According to HSE06 + SOC, valence-band holes in tetragonal Cu1 Li1 O1 in I4/mmm has a Seebeck coefficient at 900 K (doping 1e+18 per cm³) of 734 μV/K, a Seebeck coefficient at 900 K (doping 1e+19 per cm³) of 536 μV/K, a Seebeck coefficient at 900 K (doping 1e+20 per cm³) of 340 μV/K and a Seebeck coefficient at 900 K (doping 1e+21 per cm³) of 157 μV/K.

At the DFT-HSE06 level, valence-band holes in trigonal Ge3 O25 P6 Si2 in P$\bar{3}$1c (remark: The holes are so heavy that they may hop rather than move in bands, which the calculation assumes) shows a Seebeck coefficient at 900 K (doping 1e+18 per cm³) of 815 μV/K, a Seebeck coefficient at 900 K (doping 1e+19 per cm³) of 617 μV/K, a Seebeck coefficient at 900 K (doping 1e+20 per cm³) of 418 μV/K and a Seebeck coefficient at 900 K (doping 1e+21 per cm³) of 220 μV/K.

According to r2SCAN + SOC, valence-band holes in monoclinic Bi10 O24 Se3 in C2 (remark: The holes are so heavy that they may hop rather than move in bands, which the calculation assumes) has a Seebeck coefficient at 900 K (doping 1e+18 per cm³) of 797 μV/K, a Seebeck coefficient at 900 K (doping 1e+19 per cm³) of 598 μV/K, a Seebeck coefficient at 900 K (doping 1e+20 per cm³) of 400 μV/K and a Seebeck coefficient at 900 K (doping 1e+21 per cm³) of 201 μV/K.

At the r2SCAN + SOC level, conduction electrons in monoclinic beryllium diphosphide in P2$_1$/c shows a Seebeck coefficient at 900 K (doping 1e+18 per cm³) of -652 μV/K, a Seebeck coefficient at 900 K (doping 1e+19 per cm³) of -463 μV/K, a Seebeck coefficient at 900 K (doping 1e+20 per cm³) of -270 μV/K and a Seebeck coefficient at 900 K (doping 1e+21 per cm³) of -110 μV/K.

At the HSE06 + SOC level, valence-band holes in monoclinic tantalum(V) oxide in Cm shows a Seebeck coefficient at 900 K (doping 1e+18 per cm³) of 836 μV/K, a Seebeck coefficient at 900 K (doping 1e+19 per cm³) of 637 μV/K, a Seebeck coefficient at 900 K (doping 1e+20 per cm³) of 439 μV/K and a Seebeck coefficient at 900 K (doping 1e+21 per cm³) of 244 μV/K.

According to r2SCAN + SOC, valence-band holes in high tridymite (silicon dioxide) has a Seebeck coefficient at 900 K (doping 1e+18 per cm³) of 844 μV/K, a Seebeck coefficient at 900 K (doping 1e+19 per cm³) of 646 μV/K, a Seebeck coefficient at 900 K (doping 1e+20 per cm³) of 448 μV/K and a Seebeck coefficient at 900 K (doping 1e+21 per cm³) of 248 μV/K.

According to r2SCAN + SOC, conduction electrons in cubic lanthanum aluminum oxide has a Seebeck coefficient at 900 K (doping 1e+18 per cm³) of -626 μV/K, a Seebeck coefficient at 900 K (doping 1e+19 per cm³) of -428 μV/K, a Seebeck coefficient at 900 K (doping 1e+20 per cm³) of -236 μV/K and a Seebeck coefficient at 900 K (doping 1e+21 per cm³) of -82 μV/K.

According to r2SCAN + SOC, valence-band holes in hexagonal Bi1 Cu1 Sr1 in P6$_3$/mmc (remark: The undoped crystal's own electrons and holes change the coefficient by 10 μV/K or more up to 10¹⁹ per cm³ at 300 K, up to 10²⁰ at 600 K and up to 10²⁰ at 900 K, and the second set's often at heavier doping and lower temperature too. Those values, of which some even have their sign reversed, hang on the overlap, and on giving electrons and holes the same relaxation time. r2SCAN can close a real gap) has a Seebeck coefficient at 900 K (doping 1e+18 per cm³) of -20 μV/K, a Seebeck coefficient at 900 K (doping 1e+19 per cm³) of -15 μV/K and a Seebeck coefficient at 900 K (doping 1e+20 per cm³) of 32 μV/K.